Computed values

The reaction HfCp(NMe2)3 → C11H22HfN3* + H* (by C-H scission; HfCp(NMe2)3 = (cyclopentadienyl)tris(dimethylamido)hafnium) at a full inhibitor layer of C6H6 (bound by C6H6 → C6H6*; 2.5 per nm²) on clean (0001) facet of Ru (supercell area of 1.57 nm²) was studied in optB88-vdW//r2SCAN+rVV10 (remark: not checked against measurements; includes a rearrangement of the surface; the inhibitors move aside, over an unknown barrier), where its adsorbed-product state energy with respect to the isolated reactants equals -0.05 eV.